| compound | space group | system | theory | remark | substitution energy [eV] |
|---|---|---|---|---|---|
| Ge2 Hf1 Si2 Ti1 | #22 | substitutional Zr impurity at the Ti site (ZrTi), 1/6 substitution | DFT (PBEsol) | - | -0.28 |
| PtNiAl2 | I4/mmm | Ga substituting for Pt, 1 in 8 | r2SCAN meta-GGA | - | 2.57 |
| NbWSSe3 | P3m1 | V substituting for W, 1 in 4 | r2SCAN+D3(BJ) | - | -0.34 |
| Ge1 Nb1 Si1 Ti1 | #8 | substitutional Ta impurity at the Ti site (TaTi), 1/8 substitution | MACE-MPA-0 (machine-learned potential) | - | 0.62 |
| GaAl3O6 | R3 | Ge substituting for Al (site 2 of 3), 1 in 12 | DFT (PBEsol) | - | 5.98 |
| InGa3S4 | P3m1 | Te substituting for S (site 2 of 4), 1 in 16 | PET-OMat-S+D3(BJ) (machine-learned potential) | - | 1.00 |
| Ba2 O3 Pd1 | #71 | substitutional P impurity at the O site (PO) (next to 1 Pd), 1/15 substitution | SevenNet-l3i5 (machine-learned potential) | - | 4.07 |
| Hf3ZrS8 | P-3m1 | Y substituting for Hf (site 1 of 2), 1 in 9 | SevenNet-0 (machine-learned potential) | doubtful: it includes the strain energy of another functional's geometry | 0.30 |
| InSbTe3 | - | Cl substituting for Te (next to 3 In and 3 Sb) in a sheet, 1 in 12 | PET-OMAD-S (machine-learned potential) | - | -0.96 |
| C5 Nb1 Si4 | #8 | substitutional P impurity at the C site (PC) (next to 4 Si), 1/25 substitution | PET-MAD-S 1.6 (machine-learned potential) | - | 1.10 |
| beta-Sb2Te3 | C2/m | Sn substituting for Sb (site 2 of 2), 1 in 12 | DFT (PBEsol) | - | -0.31 |
| O3 Tl1 V1 | #57 | substitutional P impurity at the O site (P(O)) (site 3 of 3), 1/24 substitution | DFT-LDA | doubtful: it includes the strain energy of another functional's geometry | 4.91 |
| Cd4 S3 Te1 | #166 | substitutional In impurity at the Cd site (InCd) (next to 6 S), 1/16 substitution | r2SCAN+D3(BJ) | - | 0.05 |
| Si8 Ti3 W1 | #6 | substitutional Al impurity at the Si site (AlSi) (next to 4 Si and 4 Ti), 1/32 substitution | SevenNet-l3i5 (machine-learned potential) | - | 0.07 |
| As1 P1 Ru4 | #99 | substitutional Sn impurity at the As site (SnAs), 1/4 substitution | r2SCAN meta-GGA | - | 1.14 |
| InGa3Se3S | P3m1 | Cd substituting for In, 1 in 4 | PBE+D3(BJ) | - | 0.88 |
| C2 Si1 Ta1 | #156 | substitutional P impurity at the C site (PC) (site 3 of 6), 1/18 substitution | DFT (PBEsol) | - | 0.39 |
| GaP | R-3m | Si substituting for P, under +0.75% of biaxial strain in the (0001) plane, 1 in 14 | SCAN | doubtful: it includes the strain energy of another functional's geometry | 1.37 |
| Cu1 Ni1 Zn2 | #47 | substitutional Pd impurity at the Ni site (PdNi), -2.4% biaxial strain in the (010) plane ({001} in the parent tetragonal cell), 1/8 doping | r2SCAN meta-GGA | doubtful: it includes the strain energy of another functional's geometry | -0.50 |
| Cd1 Pb1 Ti2 | #47 | substitutional In impurity at the Cd site (InCd), 1/8 substitution | DFT (PBE) | - | -0.23 |
| Ge5 Si4 Sn1 | #119 | substitutional Ga impurity at the Si site (GaSi) (site 1 of 2), 1/12 substitution | r2SCAN meta-GGA | - | 0.02 |
| Hg1 K4 P2 | #166 | substitutional Sr impurity at the K site (SrK) (10-fold site), 1/16 substitution | PBE+D3 | doubtful | -0.40 |
| Pb2 S1 Se1 | #166 | substitutional Bi impurity at the Pb site (BiPb), +1.5% (0001) biaxial strain ({111} of the parent cubic lattice), 1 out of 14 replaced | SCAN | doubtful | 0.95 |
| Hf1 N1 | #194 | substitutional F impurity at the N site (FN), -3% biaxial strain in the (0001) plane, 1/18 doping | DFT (PBE) | - | 0.94 |
| K1 Mg1 N2 Sc1 | #115 | substitutional Bi impurity at the Mg site (BiMg), 1/8 substitution | DFT (PBEsol) | - | 3.04 |
| Y2CdS4 | I41/amd | Tl substituting for Cd, 1 in 4 | MACE-MPA-0+D3(BJ) (machine-learned potential) | - | 0.89 |
| La1 O8 Si2 Ta1 | #119 | substitutional Ge impurity at the Si site (GeSi) (site 2 of 2), 1/6 substitution | MACE-MPA-0 (machine-learned potential) | - | 3.23 |
| CdHg2S3 | P3m1 | In substituting for Cd, 1 in 4 | DFT (PBEsol) | doubtful: it includes the strain energy of another functional's geometry | 0.38 |
| Ni1 Sb2 | #58 | substitutional Pb impurity at the Sb site (PbSb), 1/16 substitution | revPBE | doubtful: it includes the strain energy of another functional's geometry | 0.39 |
| Mo3Si | Fm-3m | Ga substituting for Si, 1 in 8 | r2SCAN meta-GGA | - | 0.61 |
| Hf1 N2 O1 Si1 | #4 | substitutional Bi impurity at the Si site (BiSi), 1/6 substitution | r2SCAN meta-GGA | - | 7.03 |
| Ag1 Cl6 Cs2 Y1 | #225 | substitutional Sr impurity at the Y site (SrY), 1/4 substitution | DFT (PBEsol) | - | 2.09 |